Calculated properties

the InGaO3 (10-12) (P63/mmc)/Ba3As14 (001) (P21/c) interface was studied in r²SCAN+rVV10 with HSE06 band edges, where its valence band offset of InGaO3 with respect to Ba3As14 equals -2.52 eV and its conduction band offset of InGaO3 with respect to Ba3As14 equals -0.98 eV.
the largely disordered CaRh–HfO2 interface, interfacial oxygen 7 nm⁻² was studied in r²SCAN (remark: a learned potential made the glass), where its Φm,vac (separated metal slab) equals 3.075 eV.
RuAl (110) deposited on Sr-terminated SrHfO3 (010) was studied in r²SCAN+rVV10, where its interfacial spacing d equals 2.43 Å.
Within r²SCAN, the largely disordered Zr3Ni–Al2O3 interface, interfacial oxygen 7 nm⁻² (remark: a learned potential made the glass) is found to have a Φm,vac (separated metal slab) of 3.624 eV.
Within r²SCAN+rVV10, an Ir (110) (Fm-3m)/La2TiO5 (001) (Pnma) junction is found to have a minimum distance across the interface d_min of 2.00 Å and an interface dipole of 2.11 eV.
Within r²SCAN with HSE06 band edges, the La–HfO2 interface (remark: a learned potential made the glass; doubtful) is found to have a hole injection barrier of 4.653 eV.
the Ti0.9Hf0.1O2/GaN interface was studied in r²SCAN with hybrid band edges (remark: a learned potential made the glass; this method failed a lab check: barrier for electrons), where its ΔEc (barrier for electrons) equals 0.662 eV.
Within r²SCAN, Y substituting for Ni at the NiSi0.5Ge0.5(10-1)/Si0.5Ge0.5(111) interface (1.88 x 10^14 cm^-2) (remark: another sort of site lies lower; a lone dopant may differ; an idealized interface; this method failed its lab check) is found to have a ΔE (substituting for Si in bulk Si0.5Ge0.5, relative to the main interface site) of 2.87 eV, an energy difference, interfacial interstitial minus principal interface site of -0.13 eV, an energy on the Ge site in the first atomic layer of NiSi0.5Ge0.5 relative to the main interface site of -0.08 eV, an E(Ni site, 2nd NiSi0.5Ge0.5 atomic layer) − E(main interface site) of 0.00 eV, a ΔE (substituting for Ni in bulk NiSi0.5Ge0.5, relative to the main interface site) of 2.05 eV and a ΔE (substituting for Ge in bulk NiSi0.5Ge0.5, relative to the main interface site) of 1.12 eV.
the Si0.6Ge0.4O1.45N0.36/GaN interface was studied in r²SCAN (remark: a learned potential made the glass), where its volumetric mass density of the gate dielectric equals 2.979 g/cm3 and its electronic dielectric constant of the gate insulator equals 2.641.
Within r²SCAN, the interface between Ti2N and 4H-SiC (000-1) is found to have an interfacial energy of 1.94 J m⁻².
amorphous Y0.8Si0.2O1.6 on monolayer WS2 was studied in r²SCAN (remark: a learned potential made the glass; this method failed its lab check), where its volumetric mass density of the gate dielectric equals 4.620 g/cm3 and its electronic dielectric constant of the gate insulator equals 3.504.
Within r²SCAN+rVV10 with HSE06 band edges, a Nb4O5 (201) (P42/nmc) contact to MgF2 (110) (P42/mnm) (remark: this method failed a lab check: a barrier's change between two metals on one substrate) is found to have an electron injection barrier of 2.51 eV and a hole injection barrier of 7.12 eV.
a MgGeN2 (010) (Pna21)/MoSe2 (0001) (P63/mmc) junction was studied in r²SCAN+rVV10, where its separation work equals 0.36 J m⁻², its minimum distance across the interface d_min equals 3.19 Å and its interface dipole equals -0.07 eV.
Within r²SCAN with HSE06 band edges, the interface between Pt and O-terminated diamond (001) (remark: this method failed its lab check) is found to have an electron injection barrier of 2.02 eV and a hole injection barrier of 3.28 eV.
Within r²SCAN, NiSi2(001) contact to Si(001) with sulfur substituted for silicon at the interface (1.69 x 10^14 cm^-2) (remark: a lone dopant may differ; an idealized interface; this method failed its lab check) is found to have a relative energy when substituting for Si in the bulk-like region of Si (main interface site = 0) of 0.61 eV, a ΔE (substituting for Si in Si atomic layer 7, with respect to the main interfacial site) of 0.59 eV, a site energy when replacing a host atom in the third silicon atomic layer, with the main interface site taken as zero of 0.19 eV, a site preference energy for Si substitution in the interface, measured from the main interface site of 0.17 eV, an energy on the substitutional site in the first atomic layer of Si relative to the main interface site of 0.26 eV and an energy difference, interfacial interstitial minus principal interface site of -0.03 eV.
the BaBiO3 (10-1) (C2/m)/CdSe (110) (F-43m) interface was studied in r²SCAN+rVV10 with HSE06 band edges, where its valence band offset of BaBiO3 with respect to CdSe equals 0.65 eV and its conduction band offset of BaBiO3 with respect to CdSe equals -0.15 eV.
the 2D heterostructure HfS2/TiNBr was studied in r²SCAN+rVV10, where its interlayer binding energy per unit area equals 11.97 meV Å⁻², its vdW gap width equals 3.399 Å and its interface dipole equals 0.05 eV.
Within r²SCAN+rVV10, the GaN (100) (F-43m)/SiC (100) (F-43m) interface, coincidence cell 2 is found to have a valence band offset of GaN with respect to SiC of -0.24 eV. Measurements on the interface of SiC with GaN find a valence band offset of 1.02 eV (in size, on 6H-SiC, type-II).
Within r²SCAN+rVV10, a Cr3Si (100) (Pm-3n)/ZnSe2 (100) (Pa-3) junction is found to have a minimum distance across the interface d_min of 2.41 Å and an interface dipole of -1.10 eV.
Within r²SCAN+rVV10 with HSE06 band edges, the YN (100) (Fm-3m)/MoSe2 (0001) (P63/mmc) interface is found to have a valence band offset of YN with respect to MoSe2 of 0.78 eV and a conduction band offset of YN with respect to MoSe2 of 0.44 eV.
Within r²SCAN with hybrid band edges, the BO1.09N0.27/4H-SiC interface (remark: a learned potential made the glass; this method failed a lab check: barrier for electrons) is found to have a ΔEc (barrier for electrons) of 2.965 eV.
the interface between NbIr and InGaP2 (110) was studied in r²SCAN with HSE06 band edges (remark: this method failed its lab check), where its electron injection barrier equals 0.46 eV and its hole injection barrier equals 1.27 eV.
the interface between Cr and InAlAs2 (001) was studied in r²SCAN with HSE06 band edges (remark: this method failed a lab check: a barrier's change between two contacts on one III–V crystal; this method failed a lab check: a barrier's change between two nitrides or other such compounds on Si or Ge), where its electron injection barrier equals 0.63 eV and its hole injection barrier equals 0.73 eV.
Within r²SCAN+rVV10 with HSE06 band edges, the InAs (110) (F-43m)/MgPSe3 (0001) (R-3) interface is found to have a valence band offset of InAs with respect to MgPSe3 of 1.51 eV and a conduction band offset of InAs with respect to MgPSe3 of -1.20 eV.